{"compound": "CaAg6O8", "space_group": "Fm-3m, #225", "method": "r2SCAN meta-GGA", "rigidity modulus [GPa]": 23, "elastic modulus (E) [GPa]": 65}